Simulation summary

## C interstitial at the coincidence-site interface between θ-CuAl2(001) (Al-terminated) and WC-type TaN(0001) (Ta-terminated), one impurity atom per 1.08 nm², near-coincidence match of 3:15 surface cells, in-plane rotation 15°, misfit accommodated by straining TaN 0.1% and -3.7%
RPBE results
remark: not checked against measurements; an idealized interface, with no sites tried inside the TaN
minimum segregation energy over all sites, referenced to an interstitial site in bulk CuAl2 (negative = attractive): -0.43 eV

## N interstitial at the (112)[1-10] symmetric tilt GB in θ-CuAl2, one impurity atom per 0.83 nm²
DFT-r2SCAN results
remark: not checked against measurements; it's nearly two separate defects in one place
minimum segregation energy over all sites, referenced to an interstitial site in bulk CuAl2 (negative = attractive): -0.07 eV